Crystal & Space group & Case & Functional & Remark & Result \\
\hline
the reaction CH2NCCH* → CH2NCC* + H* on Ni/Si-terminated NiSi(111) & - & - & RPBE//rev-vdW-DF2 & the surface itself rearranges; the barrier may be too low, as DFT didn't follow the whole path & forward activation barrier from the adsorbed reactant 1.72 eV; E$_{TS}$ relative to the gas-phase reactant -0.84 eV \\
the third intermediate in the aqueous cleavage of the Si-N bond of SiF3-NH2 (a cluster model of silicon nitride) by F⁻ & - & 3 further explicit waters, etchant at 1 mol/L, associative path; at this point: adduct & ωB97M-V/SMD//B3LYP-D4 & - & Si-N Wiberg bond order (bond to the leaving group) 0.41; q$_{IAO}$(central Si) 1.97 e; IAO-derived partial atomic charge on the N being displaced -0.77 e; Si–O Wiberg index for the newly created bond 0.57 \\
α-quartz silicon(IV) oxide & - & vacancy-phosphorus pair (V$_{\mathrm{O}}$–P$_{\mathrm{Si}}$), net spin 0 μB at charge +3 and 1 μB at charge +2, in a metastable form at charge +2 & r²SCAN & it has rearranged away from the named sites; the pair isn't bound at some charges; an unsure charge correction; such values missed their lab check & Franck–Condon relaxation energy in charge state +3 after a vertical transition from charge state +2 1.94 eV; dimensionless Huang–Rhys coupling constant S for the defect relaxing in charge state +3 from its charge +2 geometry 50; effective phonon frequency ħΩ for charge state +3 in the +3/+2 configuration coordinate diagram 34 meV; Franck–Condon relaxation energy in charge state +2 after a vertical transition from charge state +3 2.26 eV; dimensionless Huang–Rhys coupling constant S for the defect relaxing in charge state +2 from its charge +3 geometry 46; effective phonon frequency ħΩ for charge state +2 in the +3/+2 configuration coordinate diagram 44 meV \\
gas-phase reaction Ru(C6H6)(chd) → Ru(chd) + C6H6 & - & chd: 1,3-cyclohexadiene & a collision-limit estimate on r2SCAN-D4//PBE0-D3(BJ) with Lindemann falloff & not checked against measurements & log10 of the upper-bound first-order rate constant (s⁻¹) at 300 °C under 100 Pa of N$_2$ -9.1 \\
the reaction MoH2Cp2* → MoH2(Cp)* + (Cp)* on Mo(321) & - & - & rev-vdW-DF2 & this method missed its lab check; the saddle has no imaginary mode on a rigid slab; it probably has a faster way to split & forward activation barrier from the adsorbed reactant 0.01 eV; E$_{TS}$ relative to the gas-phase reactant -4.54 eV \\
LiNbO$_3$ (lithium metaniobate) & R3c & LiNbO3-type structure, in shear on (11-20) along [1-100], other stresses relaxed & r²SCAN & - & d(Nb–O) of the most stretched bond at shear strain γ = 15.8% 2.524 angstrom; d(Nb–O) of the most stretched bond at shear strain γ = 17.5% 2.615 angstrom; d(Nb–O) of the most stretched bond at shear strain γ = 19.2% 2.745 angstrom; d(Nb–O) of the most stretched bond at shear strain γ = 21% 3.017 angstrom \\
Zr2Al3 & Fdd2 & r2SCAN structure, axes c < a < b & HSE & - & specific Sharvin conductance, (111) plane 0.422 ×10¹⁵ S/m² \\
InGaZnO$_4$ in a low-density amorphous state at 5.53 g/cm³ & - & Zn atom (bonded to 4 O; 3.65 Å from the defect) at interstitial H (charge -1; as a hydroxyl; nearest metals Zn at 2.4 Å, Zn at 2.6 Å, In at 2.8 Å, Zn at 3.2 Å and In at 3.3 Å) & LAK on r2SCAN geometries & such values missed their lab check; a learned potential made the glass; metals trap two of the electrons, and in HSE06 such forms are almost never as stable as charge +1 & ⁶⁷Zn quadrupolar coupling constant C_Q -15.2 MHz \\